crystal	system	theory	remark	0/-1 trap level above the GaAs valence band edge [eV]	-1/-2 trap level above the GaAs valence band edge [eV]	-2/-3 trap level above the GaAs valence band edge [eV]
an As vacancy near the interface of Al2O3 on As-terminated GaAs(001)	3.6 Å into the GaAs from interface 1, the upper As-terminated (001) face of GaAs against Al2O3, at a site bonded to 4 Ga	HISS	one site in one model; a metastable level in HSE06; the defect moves or rebonds away from this site; not converged with the cell's size; the same calculation in HSE06 missed its lab check	0.69	1.34	1.38